DFT results

Pb4C3Ge (space group P-43m) / DFT (PBE) / lowest zone-center optical phonon frequency (negative if imaginary): 54.60 1/cm
BeTeO₄ (space group I-4), +1.8% shear strain between [100] and [001] / DFT (PBEsol) / lowest zone-center optical phonon frequency (negative if imaginary): 150.5 1/cm / direction-averaged optical dielectric constant: 3.128 / long-wavelength index of refraction (isotropic average): 1.769
Li₈SnO₆ (octalithium stannate) (space group R-3) / DFT (PBEsol) / lowest zone-center optical phonon frequency (negative if imaginary): 194.1 1/cm / direction-averaged optical dielectric constant: 3.305 / long-wavelength index of refraction (isotropic average): 1.818 / double refraction (ne − no): 0.024
hexagonal gallium(III) phosphide, -2% biaxial strain in the (10-10) plane / DFT-LDA / lowest zone-center optical phonon frequency (negative if imaginary): 66.10 1/cm
HfSSe (space group C2/m), at 1.5 GPa / PBE+D3(BJ) / lowest zone-center optical phonon frequency (negative if imaginary): 56.96 1/cm
InAlSb₂ (space group P-4m2), -1.5% biaxial strain in the (001) plane / DFT-LDA / lowest zone-center optical phonon frequency (negative if imaginary): 43.94 1/cm
SiGeO₄ (space group Cmmm), +3% uniaxial strain along [001] / DFT (PBE) / lowest zone-center optical phonon frequency (negative if imaginary): 194.6 1/cm / direction-averaged optical dielectric constant: 4.049
ScAl₅N₆ (space group R3) / SevenNet-l3i5 (machine-learned potential) / lowest zone-center optical phonon frequency (negative if imaginary): 182.8 1/cm
Na₃Cl₂Br (space group P-6m2) / MACE-MPA-0 (machine-learned potential) / lowest zone-center optical phonon frequency (negative if imaginary): 49.26 1/cm
Zr₄CoPt₃Si₄ (space group Pm) / SevenNet-l3i5 (machine-learned potential) / lowest zone-center optical phonon frequency (negative if imaginary): 80.13 1/cm
Li₂ClF (space group P4/mmm), +3% uniaxial strain along [100] / DFT (PBE) / lowest zone-center optical phonon frequency (negative if imaginary): -258.1 1/cm / direction-averaged optical dielectric constant: 2.518 / long-wavelength index of refraction (isotropic average): 1.587
InGa₃P₄ (space group Amm2) / DFT (PBE) / lowest zone-center optical phonon frequency (negative if imaginary): 61.05 1/cm
hcp rhenium (space group P6₃/mmc), -1.6% uniaxial strain along [1-100] / PET-OMat-S (machine-learned potential) / lowest zone-center optical phonon frequency (negative if imaginary): 107.2 1/cm
MnPtSb (space group F-43m) / DFT (r2SCAN) / lowest zone-center optical phonon frequency (negative if imaginary): 162.7 1/cm
LaSO (space group Cmce), +0.75% uniaxial strain along [100] / MACE-MPA-0 (machine-learned potential) / lowest zone-center optical phonon frequency (negative if imaginary): 104.5 1/cm
SiS₂ (silicon disulfide) (space group P2₁/c) / PBE+D3(BJ) / lowest zone-center optical phonon frequency (negative if imaginary): 80.19 1/cm